First-principles data

1. HI adsorbed on Ru(0001) precovered with 1.9 chd per nm², 1.59 nm² cell, chd: 1,3-cyclohexadiene: r²SCAN+rVV10//rev-vdW-DF2 (remark: the same calculation in rev-vdW-DF2 missed its lab check on clean surfaces; an adsorbed state may be short-lived; the clean surface's cell may differ in width) change in adsorption energy from the clean surface (positive if weaker) 0.07 eV